At the r2SCAN+rVV10 shifted to the HSE06 gap level, CsBe₂NpCl₈ in R3̄ shows an E_onset (direct absorption, α = 1/μm) of 5.16 eV, a computed absorption onset relative to the band gap of 1.28 eV, an E_onset (direct absorption, α = 10/μm) of 5.30 eV, a direct contribution to the absorption coefficient at 589 nm of 0.00 per μm and a photovoltaic efficiency limit of a 0.5 μm film from direct optical transitions of 0.0 %.
According to r2SCAN+rVV10, TlScSn₂Br₈ in P1̄ has a Tl 6s orbital occupancy per atom of 2.0, a band center ε_6s − E_VBM of occupied Tl states of -3.64 eV, a Tl 6p orbital occupancy per atom of 0.8, a Sc 3d orbital occupancy per atom of 1.5, a Sn 5s orbital occupancy per atom of 1.9 and a band center ε_5s − E_VBM of occupied Sn states of -4.92 eV.